Simulation summary

Task: estimate the rev-vdW-DF2 result for the band of the antisymmetric deformation of CH3 bonded to Ge (2 modes per cell) at the reacting site after the step SiH3CH3(g) → SiH3* + CH3* (at neighbouring atoms of two dimers in one row (bare Ge and bare Ge)) on Si(001)-2×1 with adsorbed H on all spectator sites (2.4 nm² supercell) (remark: not checked against measurements; the product may have lower forms).
Answer: out-of-plane IR intensity per cell 1.9 km/mol

Task: estimate the PBEsol result for the band of the bend of OH bonded to Si (the 2nd highest in wavenumber of 3 such; one mode per cell) at the reacting site before the step O-H* + SiH3(NiPr2) → O-SiH3* + HNiPr2 on amorphous SiO2 surface model (OH coverage = 4.1 nm⁻²) (1.5 nm² supercell) (remark: not checked against measurements; one small patch, and a learned potential made the glass).
Answer: out-of-plane IR intensity per cell 1.1 km/mol